compound, symmetry, system, method, remark, result
Mo0.119Cr0.881Si2, P6222, random alloy, r²SCAN, -, mixing energy 10.5 meV/atom; interaction parameter 0.302 eV per shared site; density 5.32 g/cm³; volume above Vegard's law 0.3 %
ottemannite Sn2S3, -, "S vacancy (V_{S}) diffusion, ion charge: -2, path: the easiest that leads in all three directions", r²SCAN+rVV10 on a learned potential's paths, -, migration barrier in all three directions 1.57 eV
MgBeSn2P4, "I-4, tetragonal", small electron polaron, r²SCAN, no self-trapped carrier was found, trapping energy 0.00 eV
(100) YIrAl surface, "Pnma, orthorhombic", Y termination above Al, r²SCAN, -, work function 2.84 eV